Calculated properties

compound & space group & case & functional & remark & result \\
\hline
α-quartz silicon(IV) oxide & - & Ge$_{Si}$-Zr$_{Si}$ associate, charge -1, spin 1/2, about C1 symmetry, nucleus: Zr with 5 O at 1.92 to 2.57 Å, part of the defect, 3.15 Å from the atom with the most spin & PBEsol on HSE06 geometries & a lower, rearranged state exists & quadrupole interaction constant eQV_zz/h for zirconium-91 70.3 MHz; atomic spin population (Voronoi partitioning) 0.005 electrons \\
the gas-phase protolysis Sn(CH3O)Cl3 + CH3OH → Sn(CH3O)2Cl2 + HCl & - & - & ωB97X-D3(BJ) & - & r(Sn–O) for the bond formed in the first product 1.92 angstrom; Sn-O Mayer BO (bond formed, product 1) 0.97; Hirshfeld stockholder charge on the first product's tin atom 0.69 e; length of the newly formed H–Cl bond in the second product 1.28 angstrom; H–Cl Mayer bond order in the second product (new bond) 0.99 \\
elementary step Rh(hfac)(CO)$_2$* → Rh(hfac)(CO)* + CO* on O-precovered Rh(111) (7.6 O/nm²) & - & 1.57 nm² cell, hfac: hexafluoroacetylacetonate & harmonic transition-state theory on optB88-vdW//rev-vdW-DF2 & the same calculation in rev-vdW-DF2 missed its lab check on clean surfaces' barriers; the layer has a lower arrangement that the search missed; the layer rearranges into a higher form than its reference, and a lower one may exist; the search may have missed a lower arrangement of the layer; may be too fast, as any rise to the separated fragments isn't counted & decadic logarithm of the reactive sticking coefficient at 300 °C in the absence of blocking by the layer 0.0 \\
monoclinic hafnium(IV) oxide & - & Mg$_{Hf}$-Cu$_{i}$ associate, charge 0, spin 1/2, about C1 symmetry, nucleus: Cu with 4 O at 1.90 to 1.95 Å, 1 Mg at 2.46 Å and 1 Hf at 2.65 Å, part of the defect and with the most spin & PBEsol on HSE06 geometries & not checked against measurements & ⁶³Cu quadrupole coupling constant C$_Q$ 17.6 MHz \\
zinc-blende InP & F-43m & Ga on P's site, charge +3, spin 1/2, about Cs symmetry, nucleus: In with 4 P at 2.54 to 2.58 Å, 6.51 Å from the atom with the most spin, mean of 2 alike & DFT-HSE06 & this charge is never the stable one; the isotropic part lacks core polarization & ¹¹⁵In isotropic hyperfine constant 14.0 MHz; ¹¹⁵In dipolar hyperfine coupling T (A∥ = A$_{iso}$ + 2T) 4.29 MHz \\
PbZrO3 & Pbam & Cr on Zr's site & DFT-r2SCAN & - & unpaired-electron count n$_{unp}$ at a net charge of +2 0.0; unpaired-electron count n$_{unp}$ at a net charge of +1 1; unpaired-electron count n$_{unp}$ at a net charge of 0 2; unpaired-electron count n$_{unp}$ at a net charge of -1 3; unpaired-electron count n$_{unp}$ at a net charge of -4 4; on-site magnetic moment of Cr in the +1 charge state, integrated over the PAW sphere 1.04 μ_B \\
gaseous Si(SiMe3)Cl2 & - & name: dichloro(trimethylsilyl)silicon & G0W0@ωB97X-D3(BJ)//ωB97X-D3(BJ) & not checked against measurements & negative of the energy of occupied level 13 relative to vacuum, counted from the highest, degenerate levels grouped 14.8 eV; negative of the energy of occupied level 14 relative to vacuum, counted from the highest, degenerate levels grouped 15.6 eV; negative of the energy of occupied level 15 relative to vacuum, counted from the highest, degenerate levels grouped 17.1 eV; negative of the energy of occupied level 16 relative to vacuum, counted from the highest, degenerate levels grouped 22.4 eV; negative of the energy of occupied level 17 relative to vacuum, counted from the highest, degenerate levels grouped 23.3 eV; negative of the energy of occupied level 18 relative to vacuum, counted from the highest, degenerate levels grouped 24.8 eV \\
lead zirconate titanate 50/50 & R3m, rhombohedral & Be$_{Ti}$ & DFT-HSE06 & the host's gap is unsure & (0/2-) level relative to the valence band maximum 0.51 eV; (0/2-) level's depth below the conduction band minimum 3.41 eV \\